trigonal MgYRh$_2$Ge$_2$ (space group P$\bar{3}$m1, No. 164) was studied in PBEsol+DMFT, where its largest lasting moment of a d shell in the paramagnet equals 0.000 μB, its largest instantaneous moment of a d shell equals 1.127 μB and its mass enhancement of the quasiparticles equals 1.053.
monoclinic Rb$_4$CuAu$_3$O$_8$ (space group Cm, No. 8) (1 GPa) was studied in PBEsol+DMFT, where its largest lasting moment of a d shell in the paramagnet equals 0.034 μB and its largest instantaneous moment of a d shell equals 0.827 μB.
Within PBEsol+DMFT, orthorhombic MoCr$_2$Ge (space group Ama2, No. 40) ((010) in-plane biaxial strain of -3%) is found to have a largest lasting moment of a d shell in the paramagnet of 0.228 μB, a largest instantaneous moment of a d shell of 1.979 μB and a mass enhancement of the quasiparticles of 1.254.
tetragonal Y$_5$NiTe$_4$ (space group I4/m, No. 87) was studied in PBEsol+DMFT, where its largest lasting moment of a d shell in the paramagnet equals 0.026 μB, its largest instantaneous moment of a d shell equals 1.033 μB and its mass enhancement of the quasiparticles equals 1.016.
Within PBEsol+DMFT, trigonal Mg$_2$NbO$_3$ (space group P$\bar{3}$m1, No. 164) (in the Mg$_2$VO$_3$ lattice) is found to have a largest lasting moment of a d shell in the paramagnet of 0.088 μB, a largest instantaneous moment of a d shell of 1.531 μB and a mass enhancement of the quasiparticles of 1.138.
Within PBEsol+DMFT, trigonal V$_2$AgTe$_4$ (space group P3m1, No. 156) is found to have a largest lasting moment of a d shell in the paramagnet of 1.071 μB, a largest instantaneous moment of a d shell of 2.216 μB and a mass enhancement of the quasiparticles of 2.322.
TaRh (space group P21/m) was studied in PBEsol+DMFT, where its largest lasting moment of a d shell in the paramagnet equals 0.031 μB, its largest instantaneous moment of a d shell equals 1.257 μB and its mass enhancement of the quasiparticles equals 1.037.
Within PBEsol+DMFT, Ti6ZnBi2 (space group P-62m) (on the lattice of Zr6ZnBi2) is found to have a largest lasting moment of a d shell in the paramagnet of 0.366 μB, a largest instantaneous moment of a d shell of 1.774 μB and a mass enhancement of the quasiparticles of 1.425.
Within PBEsol+DMFT, hexagonal TaWMo$_2$Co$_{12}$ (space group P$\bar{6}$m2, No. 187) ((0001) in-plane biaxial strain of -1%) is found to have a largest lasting moment of a d shell in the paramagnet of 0.249 μB, a largest instantaneous moment of a d shell of 1.768 μB and a mass enhancement of the quasiparticles of 1.532.
tetragonal WCo$_2$Zn (space group P4/mmm, No. 123) was studied in PBEsol+DMFT, where its largest lasting moment of a d shell in the paramagnet equals 0.178 μB, its largest instantaneous moment of a d shell equals 1.427 μB and its mass enhancement of the quasiparticles equals 1.385.
VCrMnGe (space group F-43m) (-3.6% uniaxial strain along [110], other dimensions held) was studied in PBEsol+DMFT, where its largest lasting moment of a d shell in the paramagnet equals 0.640 μB, its largest instantaneous moment of a d shell equals 2.030 μB and its mass enhancement of the quasiparticles equals 1.625.
Within PBEsol+DMFT, trigonal Nb$_3$Mn$_5$Co$_3$Zn (space group P3m1, No. 156) is found to have a largest lasting moment of a d shell in the paramagnet of 0.768 μB, a largest instantaneous moment of a d shell of 2.160 μB and a mass enhancement of the quasiparticles of 1.565.
Within PBEsol+DMFT, trigonal SnPdTe$_3$Se (space group P3m1, No. 156) is found to have a largest lasting moment of a d shell in the paramagnet of 0.019 μB, a largest instantaneous moment of a d shell of 0.869 μB and a mass enhancement of the quasiparticles of 1.010.
Within PBEsol+DMFT, Fe2InTaO6 (space group R3) is found to have a largest lasting moment of a d shell in the paramagnet of 3.848 μB and a largest instantaneous moment of a d shell of 3.870 μB.
Within PBEsol+DMFT, Ti2VMoSe8 (space group Pmm2) is found to have a largest lasting moment of a d shell in the paramagnet of 0.396 μB, a largest instantaneous moment of a d shell of 1.858 μB and a mass enhancement of the quasiparticles of 1.320.
Within PBEsol+DMFT, monoclinic Ir$_5$Ni (space group Pm, No. 6) (4 GPa) is found to have a largest lasting moment of a d shell in the paramagnet of 0.162 μB, a largest instantaneous moment of a d shell of 1.064 μB and a mass enhancement of the quasiparticles of 1.137.
Within PBEsol+DMFT, orthorhombic MoSi$_3$C$_4$ (space group Amm2, No. 38) (6 GPa) is found to have a largest lasting moment of a d shell in the paramagnet of 0.313 μB, a largest instantaneous moment of a d shell of 1.780 μB and a mass enhancement of the quasiparticles of 1.217.
Within PBEsol+DMFT, CrB-type YCo (space group Cmcm) is found to have a largest lasting moment of a d shell in the paramagnet of 0.270 μB, a largest instantaneous moment of a d shell of 1.460 μB and a mass enhancement of the quasiparticles of 1.411.
Within PBEsol+DMFT, monoclinic FeIr$_4$ (space group C2/m, No. 12) ((001) in-plane biaxial strain of -3%) is found to have a largest lasting moment of a d shell in the paramagnet of 1.018 μB, a largest instantaneous moment of a d shell of 2.066 μB and a mass enhancement of the quasiparticles of 1.550.
Within PBEsol+DMFT, tetragonal Ca$_3$Fe$_2$O$_5$Br$_2$ (space group I4/mmm, No. 139) ((001) in-plane biaxial strain of -1.5%) is found to have a largest lasting moment of a d shell in the paramagnet of 4.577 μB and a largest instantaneous moment of a d shell of 4.615 μB.
Within PBEsol+DMFT, CaBi3Fe3TiO12 (space group R3) is found to have a largest lasting moment of a d shell in the paramagnet of 4.692 μB and a largest instantaneous moment of a d shell of 4.721 μB.
Within PBEsol+DMFT, orthorhombic MnFe$_2$PdNi$_2$ (space group Pmmm, No. 47) is found to have a largest lasting moment of a d shell in the paramagnet of 3.133 μB and a largest instantaneous moment of a d shell of 3.401 μB.
Ni2In-type MnFeGe (space group P63/mmc) was studied in PBEsol+DMFT, where its largest lasting moment of a d shell in the paramagnet equals 3.180 μB and its largest instantaneous moment of a d shell equals 3.413 μB.
Mn3Ge (space group P63/mmc) (at 16 GPa) was studied in PBEsol+DMFT, where its largest lasting moment of a d shell in the paramagnet equals 1.190 μB, its largest instantaneous moment of a d shell equals 2.239 μB and its mass enhancement of the quasiparticles equals 2.766.
Within PBEsol+DMFT, trigonal CsRbCdFeH$_6$ (space group P3m1, No. 156) (in the CsRbMgFeH$_6$ lattice) is found to have a largest lasting moment of a d shell in the paramagnet of 0.032 μB and a largest instantaneous moment of a d shell of 1.319 μB.
Within PBEsol+DMFT, rhombohedral Mn$_2$Co$_3$GaS$_8$ (space group R$\bar{3}$m, No. 166) (remark: not the ground state) is found to have a largest lasting moment of a d shell in the paramagnet of 4.111 μB and a largest instantaneous moment of a d shell of 4.202 μB.
Within PBEsol+DMFT, hexagonal Zr$_6$CrSb$_2$ (space group P$\bar{6}$2m, No. 189) is found to have a largest lasting moment of a d shell in the paramagnet of 0.492 μB, a largest instantaneous moment of a d shell of 2.092 μB and a mass enhancement of the quasiparticles of 1.086.
tetragonal Ca$_2$Ni$_2$O$_5$ (space group P4/mmm, No. 123) ((110) in-plane biaxial strain of +1.2%) was studied in PBEsol+DMFT, where its largest lasting moment of a d shell in the paramagnet equals 0.528 μB, its largest instantaneous moment of a d shell equals 1.350 μB and its mass enhancement of the quasiparticles equals 3.000.
Within PBEsol+DMFT, rhombohedral V$_2$O$_3$ (under uniaxial strain of +2% in the [11$\bar{2}$0] direction) is found to have a largest lasting moment of a d shell in the paramagnet of 1.653 μB, a largest instantaneous moment of a d shell of 2.068 μB and a mass enhancement of the quasiparticles of 4.965.
Ti2Ag2CoCuAl2 (space group P-4m2) (on the lattice of Ti2Rh2CoCuAl2) was studied in PBEsol+DMFT, where its largest lasting moment of a d shell in the paramagnet equals 0.361 μB, its largest instantaneous moment of a d shell equals 1.648 μB and its mass enhancement of the quasiparticles equals 1.353.
Within PBEsol+DMFT, tetragonal SrMnNiAs$_2$ (space group I$\bar{4}$m2, No. 119) is found to have a largest lasting moment of a d shell in the paramagnet of 2.616 μB and a largest instantaneous moment of a d shell of 3.045 μB.
Within PBEsol+DMFT, monoclinic VPt$_4$ (space group C2/m, No. 12) (in the VAu$_4$ lattice) is found to have a largest lasting moment of a d shell in the paramagnet of 0.569 μB, a largest instantaneous moment of a d shell of 2.013 μB and a mass enhancement of the quasiparticles of 1.153.